Calculated properties

With r2SCAN+U, we obtain for BaFeSn2F8 (space group P-1) a stiffness coefficient c11 of 56.2 GPa, a stiffness coefficient c12 of 43.2 GPa, a stiffness coefficient c13 of 33.9 GPa, a stiffness coefficient c22 of 55.5 GPa, a stiffness coefficient c23 of 32.8 GPa and a stiffness coefficient c33 of 93.4 GPa. Calculations on BaSn3S4 (space group Pm) with r2SCAN+rVV10 yield a stiffness coefficient c11 of 49.0 GPa, a stiffness coefficient c12 of 36.6 GPa, a stiffness coefficient c13 of 21.2 GPa, a stiffness coefficient c22 of 75.2 GPa, a stiffness coefficient c23 of 23.4 GPa and a stiffness coefficient c33 of 77.8 GPa. Calculations on Cr(BF4)2 (space group C2/c) with r2SCAN+U yield a stiffness coefficient c11 of 32.3 GPa, a stiffness coefficient c12 of 14.8 GPa, a stiffness coefficient c13 of 29.3 GPa, a stiffness coefficient c22 of 15.4 GPa, a stiffness coefficient c23 of 12.7 GPa and a stiffness coefficient c33 of 64.9 GPa. With r2SCAN, we obtain for BaPd(IO3)4 (space group P1) a stiffness coefficient c11 of 32.8 GPa, a stiffness coefficient c12 of 7.2 GPa, a stiffness coefficient c13 of 12.5 GPa, a stiffness coefficient c22 of 60.9 GPa, a stiffness coefficient c23 of 7.9 GPa and a stiffness coefficient c33 of 67.8 GPa. With r2SCAN, we obtain for Hf4InAl (space group C2/m) a stiffness coefficient c44 of 79.8 GPa, a stiffness coefficient c55 of 64.6 GPa, a stiffness coefficient c66 of 62.1 GPa, a stiffness coefficient c15 of -41.7 GPa, a stiffness coefficient c25 of -13.1 GPa and a stiffness coefficient c35 of 41.0 GPa. With r2SCAN, we obtain for Y2Al3Ge2 (space group C2/m) a stiffness coefficient c44 of 80.4 GPa, a stiffness coefficient c55 of 58.7 GPa, a stiffness coefficient c66 of 59.9 GPa, a stiffness coefficient c15 of 2.7 GPa, a stiffness coefficient c25 of 3.9 GPa and a stiffness coefficient c35 of 1.3 GPa. Calculations on MgPd4Pt (space group Cmmm) with r2SCAN yield a stiffness coefficient c11 of 214 GPa, a stiffness coefficient c12 of 149 GPa, a stiffness coefficient c13 of 146 GPa, a stiffness coefficient c22 of 220 GPa, a stiffness coefficient c23 of 150 GPa and a stiffness coefficient c33 of 213 GPa. Calculations on RhTaO4 (space group Cmmm) with r2SCAN yield a stiffness coefficient c11 of 531 GPa, a stiffness coefficient c12 of 32.2 GPa, a stiffness coefficient c13 of 197 GPa, a stiffness coefficient c22 of 477 GPa, a stiffness coefficient c23 of 158 GPa and a stiffness coefficient c33 of 543 GPa. With r2SCAN+rVV10, we obtain for As10Te3 (space group R-3m) a stiffness coefficient c11 of 122 GPa, a stiffness coefficient c12 of 35.7 GPa, a stiffness coefficient c13 of 28.7 GPa, a stiffness coefficient c33 of 30.4 GPa, a stiffness coefficient c44 of 27.2 GPa and a stiffness coefficient c14 of 16.9 GPa. With r2SCAN, we obtain for Ta3Sb(PO4)6 (space group R3) a stiffness coefficient c11 of 101 GPa, a stiffness coefficient c12 of 38.1 GPa, a stiffness coefficient c13 of 40.1 GPa, a stiffness coefficient c33 of 70.6 GPa, a stiffness coefficient c44 of 47.2 GPa and a stiffness coefficient c14 of -16.6 GPa. Calculations on PtPb3Bi (space group P4_2/mnm) with r2SCAN+rVV10 yield a stiffness coefficient c11 of 74.7 GPa, a stiffness coefficient c12 of 44.2 GPa, a stiffness coefficient c13 of 48.7 GPa, a stiffness coefficient c33 of 79.5 GPa, a stiffness coefficient c44 of 23.7 GPa and a stiffness coefficient c66 of 20.3 GPa. Calculations on Hg3UTe2Cl6 (space group P2_1/c) with r2SCAN+rVV10 yield a stiffness coefficient c46 of -4.5 GPa. With r2SCAN, we obtain for Co4RhPd (space group F-43m) a stiffness coefficient c11 of 304 GPa, a stiffness coefficient c12 of 161 GPa and a stiffness coefficient c44 of 90.7 GPa. Calculations on Ca6IrAg5 (space group Cmmm) with r2SCAN yield a stiffness coefficient c44 of 24.7 GPa, a stiffness coefficient c55 of 23.5 GPa and a stiffness coefficient c66 of 7.7 GPa. Calculations on Nb9WO25 (space group C2) with r2SCAN+U yield a stiffness coefficient c44 of 49.2 GPa, a stiffness coefficient c55 of 83.9 GPa, a stiffness coefficient c66 of 49.9 GPa, a stiffness coefficient c15 of 48.4 GPa, a stiffness coefficient c25 of 0.2 GPa and a stiffness coefficient c35 of -49.1 GPa. Calculations on Pr2Re3Si5 (space group P4/mnc) with r2SCAN yield a stiffness coefficient c11 of 304 GPa, a stiffness coefficient c12 of 112 GPa, a stiffness coefficient c13 of 117 GPa, a stiffness coefficient c33 of 192 GPa, a stiffness coefficient c44 of 93.4 GPa and a stiffness coefficient c66 of 116 GPa.